Calculated properties

Crystal; Case; Method; Remark; Net Al growth per cycle (200 °C) [atoms/nm²]; Net Ni growth per cycle (200 °C) [atoms/nm²]; Net Al growth per cycle (300 °C) [atoms/nm²]; Net Ni growth per cycle (300 °C) [atoms/nm²]
three-pulse thermal ALD process for NiAl with Ni(CO)4 first, AlI3 second and H2 third on Al-terminated NiAl(100); doses: 10 Pa for 2 s then 100 Pa for 10 s then 100 Pa for 10 s, with 5 s purges; a mean-field microkinetic model on r2SCAN+rVV10//rev-vdW-DF2 (worse than guessing on published processes); "this model missed its lab check; growth from the precursor alone may be false; the model has no sink for the precursor's carbon, so any that stays limits growth; saturation is unsure, as dense layers rebuild the surface; unlimited, CVD-like growth from an endless supply of gas, off the film's composition, with solid C favoured; the precursor alone deposits more if its residues can form a compound"; 0.00; 1.5; 0.023; 130